First-principles data

At the PBEsol level, the (0 0 1) surface plane of TaMoB (Cmcm) (6.3-Å-thick slab) shows a near-Fermi-level density of states (DOS, window half-width ≈ 0.2 eV) of 0.552 states/eV per atom.
According to r²SCAN, the (1 1 0) surface plane of In2PBi (I-42d) (8.9-Å-thick slab) has an electron affinity χ of 3.9 eV.
At the r²SCAN+rVV10 level, Sc5Co4Cu (P4/mmm) shows a near-Fermi-level density of states (DOS, window half-width ≈ 0.2 eV) of 0.435 states/eV per atom.
According to optB86b-vdW, TaNb6C2N5 (P-6m2) has a near-Fermi-level density of states (DOS, window half-width ≈ 0.4 eV) of 0.389 states/eV per atom.
According to PET-OMAD-S (machine-learned potential), Sc4P3S (Cmmm) has an average volume per atom of 18 Å³/atom.
At the r²SCAN level, CsKHgTe (P4_222) shows an average volume per atom of 41 Å³/atom.
According to PBEsol, SrBi2HfS6 (R3) has an average volume per atom of 26 Å³/atom.
According to N12, Sc3Mn2CuPb3 (Amm2) has a near-Fermi-level density of states (DOS, window half-width ≈ 0.4 eV) of 0.932 states/eV per atom, a DOS spin polarization near EF of -37.21 % and a maximum site-projected spin moment of 3.015 μ_B.
According to optPBE-vdW, a neutral Ga-on-Mg antisite in Mg2Ga5 (I4/mmm) (28-atom cell) (remark: doubtful) has a near-Fermi-level density of states (DOS, window half-width ≈ 0.4 eV) of 0.289 states/eV per atom.
According to rVV10, a neutral Ge monovacancy (4-fold site) in GeS (Amm2) (24-atom host supercell, Ge-rich regime) has a defect formation enthalpy ΔHf of 1.5 eV.
At the LDA level, Fe2Co3 (R-3m) (remark: not the ground state) shows a near-Fermi-level density of states (DOS, window half-width ≈ 0.2 eV) of 1.596 states/eV per atom, a DOS spin polarization near EF of -4.22 % and a maximum site-projected spin moment of 1.653 μ_B.
At the rev-vdW-DF2 level, TaNb2WS8 (Imm2) shows a near-Fermi-level density of states (DOS, window half-width ≈ 0.4 eV) of 0.573 states/eV per atom.
According to HSE06, the (100) surface of RbKPtTe2 (Imm2) (4.0 Å film) (remark: doubtful: it includes the strain energy of another functional's geometry) has an E_surf of 0.5 J/m².
According to HSE06, a Cd dopant on an In site in Pt7In (Fm-3m) (substituted fraction x = 1/8) (remark: doubtful) has a substitution energy E_sub of 0.7 eV.
At the PBEsol+DMFT level, a Be dopant on a Mn site in MnFe2Si (Fm-3m) (substituted fraction x = 1/8) shows a maximum dynamically screened moment of a d shell in the paramagnetic state of 2.666 μ_B and a highest instantaneous on-site magnetic moment of the d electrons of 3.013 μ_B.
At the LDA level, the (11-20) surface plane of Zr2N2Te (P6_3/mmc) (3.7-Å-thick slab) shows an electron affinity χ of 4.8 eV.
According to HSE06+D3, a sheet of RhTeBr (P21/m) (2 layers) has a calculated Eg^dir of 1.613 eV.
According to r²SCAN, a neutral Zn-on-Hg antisite (site 3 of 3) in ordered Cd0.125Hg0.75Zn0.125S (P-42m) (supercell size: 32 atoms, reference: pure elements) has a defect formation enthalpy ΔHf of -1.3 eV.
According to PBEsol, Pt3Pd3Ge2Si (P-6) has a near-Fermi-level density of states (DOS, window half-width ≈ 0.4 eV) of 0.215 states/eV per atom, a VRH shear modulus G of 48.33 GPa, a Young's modulus (Voigt–Reuss–Hill average) of 134.2 GPa, an elastic modulus C11 of 265.8 GPa, an elastic modulus C12 of 184.2 GPa and an elastic modulus C13 of 181.9 GPa.
According to r²SCAN+rVV10, a neutral W-on-Ta antisite (site 1 of 2) in V2WTa2C5 (R3m) (40-atom cell, from the pure elements) (remark: doubtful: the cells may differ in a second way, such as a distortion that only some of them made, so their differences needn't come from the stated change) has a defect formation enthalpy ΔHf of 1.7 eV.
At the HSE06 level, a Ga dopant on a Sb site in NbSiSb (P4/nmm) (substituted fraction x = 1/8) (remark: doubtful: it includes the strain energy of another functional's geometry) shows a substitution energy E_sub of 0.2 eV.
At the HSE06 level, the (10-10) surface plane of Nb2IrCo3 (P6_3/mmc) (8.2-Å-thick slab) shows a calculated band gap of 0.0 eV.
At the HSE06 level, the (0 1 0) surface plane of LaScNiS3 (P2_1/m) (5.6-Å-thick slab) shows a valence band maximum below the vacuum level of 4.0 eV.
According to HSE06, Pd2Al (Pnma) has a near-Fermi-level density of states (DOS, window half-width ≈ 0.4 eV) of 0.289 states/eV per atom.
At the r²SCAN level, a Zn dopant on a Cd site in CdCN2 (R-3m) (substituted fraction x = 1/8) shows a calculated widest band gap in the vicinity of the Fermi level of 2.607 eV and a calculated E_LUMO − E_HOMO of 2.607 eV.
According to r²SCAN, an As dopant on an Al site (site 3 of 3) in FeAl6 (Cmcm) (substituted fraction x = 1/24) has a near-Fermi-level density of states (DOS, window half-width ≈ 0.4 eV) of 0.356 states/eV per atom.
At the r²SCAN+SOC level, the (010) surface of NbPtGe (P21/m) (7.8 Å film) shows a near-Fermi-level density of states (DOS, window half-width ≈ 0.2 eV) of 0.529 states/eV per atom.
At the TM level, IrInO4 (I4_1md) (remark: doubtful: it includes the strain energy of another functional's geometry) shows a ΔHf of -1.1 eV/atom.
At the optB88-vdW level, the (100) surface of CaIrNiP2 (I-4m2) (5.9 Å film) shows an E_surf of 1.3 J/m².
According to PET-OMAD-S (machine-learned potential), a neutral Ag monovacancy (4-fold site) in Ag3As2O8 (P-1) (supercell size: 26 atoms, reference: pure elements) has a defect formation enthalpy ΔHf of 1.9 eV.
At the HISS level, the (1 0 0) surface plane of LaRhNiGa2 (P4/nmm) (6.4-Å-thick slab) shows a calculated band gap of 0.0 eV.
According to PBEsol, TaNiGa (P-62m) has a ΔHf of -0.4 eV/atom.